First-principles data

We ran DFT (PBEsol) on a (100)-oriented slab of Ni2GeSi (about 9 Å thick, with V for the outermost Ge) and found that its mean distance to the nearest neighbour is 2.318 Å, its height between the outermost atoms is 7.655 Å and its distance from a replaced site to the nearest atom of the rest of the film is 2.426 Å.

When the (11-20) facet of hcp Y (7.2 Å film) is calculated with DFT (PBEsol), the mean distance to the nearest neighbour is 3.396 Å, the distance between the film's outermost nuclei is 5.274 Å and the shortest distance between two atoms is 3.358 Å.

We ran DFT (PBE) on the (100) facet of Ru2Ir in No. 71 (6.8 Å film) and found that its mean distance to the nearest neighbour is 2.580 Å, its distance between the film's outermost nuclei is 5.141 Å and its shortest distance between two atoms is 2.567 Å.

We ran DFT (PBEsol) on the (110) facet of MoGeSi in No. 107 (9.2 Å film) and found that its mean distance to the nearest neighbour is 2.554 Å, its distance between the film's outermost nuclei is 7.082 Å and its shortest distance between two atoms is 2.504 Å.

When the (010) facet of Al2In2BP5 in No. 8 (7.7 Å film) is calculated with DFT (r2SCAN), the mean distance to the nearest neighbour is 2.221 Å, the distance between the film's outermost nuclei is 6.671 Å and the shortest distance between two atoms is 1.931 Å.

We ran DFT (PBEsol) on the (100) surface of Ru2CuAl in Pmn21 (6.5 Å film) and found that its mean distance to the nearest neighbour is 2.545 Å, its distance between the film's outermost nuclei is 4.576 Å and its shortest distance between two atoms is 2.487 Å.

When the (010) facet of FeNiB2 in No. 26 (11.7 Å film) is calculated with DFT (PBEsol), the mean distance to the nearest neighbour is 1.926 Å, the distance between the film's outermost nuclei is 10.61 Å and the shortest distance between two atoms is 1.689 Å.

When the (010) facet of TaNbO5 in No. 11 (7.7 Å film) is calculated with DFT (PBEsol), the mean distance to the nearest neighbour is 1.868 Å, the distance between the film's outermost nuclei is 6.278 Å and the shortest distance between two atoms is 1.830 Å.

When the (11-20) facet of HgZn2Te3 in No. 156 (8.8 Å film) is calculated with DFT (PBEsol), the mean distance to the nearest neighbour is 2.624 Å, the distance between the film's outermost nuclei is 7.537 Å and the shortest distance between two atoms is 2.579 Å.

When the (101) surface of BaMn2As2 in I4/mmm (11.2 Å film) is calculated with DFT (PBE) (remark: not the ground state), the mean distance to the nearest neighbour is 2.570 Å, the distance between the film's outermost nuclei is 10.22 Å and the shortest distance between two atoms is 2.348 Å.

We ran DFT (PBE) on the (11-20) facet of SrMg2N2 in No. 164 (3.6 Å film) and found that its mean distance to the nearest neighbour is 2.112 Å, its distance between the film's outermost nuclei is 1.727 Å and its shortest distance between two atoms is 2.012 Å.

We ran r²SCAN+D3(BJ) on a sheet of HfSSe in P21/m (3 layers) and found that its mean distance to the nearest neighbour is 2.572 Å, its height between the outermost atoms is 15.40 Å and its mean spacing of the layers is 6.117 Å.

We ran DFT (PBEsol) on the (001) facet of MoPt in No. 51 (14.7 Å film) and found that its mean distance to the nearest neighbour is 2.700 Å, its distance between the film's outermost nuclei is 12.84 Å and its shortest distance between two atoms is 2.675 Å.

When the (11-20) facet of MgZnSe2 in No. 156 (4.1 Å film) is calculated with DFT (PBEsol), the mean distance to the nearest neighbour is 2.405 Å, the distance between the film's outermost nuclei is 2.573 Å and the shortest distance between two atoms is 2.373 Å.

We ran PBE+D3(BJ) on a sheet of WSTe in R3m (2 layers) and found that its mean distance to the nearest neighbour is 2.523 Å, its height between the outermost atoms is 9.829 Å and its mean spacing of the layers is 6.423 Å.

We ran PBE+D3(BJ) on a 2D sheet of TaVS5 in No. 25 (1 layer) and found that its mean distance to the nearest neighbour is 2.235 Å, its height between the outermost atoms is 6.205 Å, its lattice constant a is 4.237 Å and its lattice constant b is 4.721 Å.